Calculated properties

According to PET-OMat-S (machine-learned potential), Ti2NbTaCo4Si4 (Pmm2) (remark: doubtful: the cell and its end members may not have kept one structure) has an E_mix (ref. Ti3TaCo4Si4 and Nb3TaCo4Si4, both Pmm2) of -15.54 meV per atom.